We ran DFT-r2SCAN on N-on-O substitution near the SiO<sub>2</sub>/polar GaN interfaces (a-SiO<sub>2</sub>/GaN(0001) Ga-face, interface 1, 0.7 Å into the a-SiO<sub>2</sub>, site bonded to 2 Ga and 1 Si) (remark: one site in one model; shallow levels aren't counted) and found that its thermodynamically stable charge state for E<sub>F</sub> at the GaN valence band maximum is 1 e and its stable charge state at the CBM of GaN is -1 e.

We ran DFT-r2SCAN on F on N's site near the interface of Al2O3 on GaN(0001) (4.7 Å into the GaN from interface 1, the Ga face, (0001), of GaN against Al2O3) (remark: one site in one model; shallow levels aren't counted) and found that its thermodynamically stable charge state for E<sub>F</sub> at the GaN valence band maximum is 2 e and its stable charge state at the CBM of GaN is 0.00 e.